We ran r2SCAN meta-GGA on ZrTiN2 (space group P4/mmm) and found that its phonon-limited electrical resistivity at 300 K in the lowest-resistivity direction is 22.09 μΩ cm.
When YZrNi2P2 (space group P6_3/mmc) is calculated with r2SCAN meta-GGA, the theoretical density is 6.32 g/cc, the energy relative to competing phases is -13 meV/atom, the cohesive energy is 5.62 eV atom⁻¹ and the density of states at the Fermi level is 0.28 per eV per atom.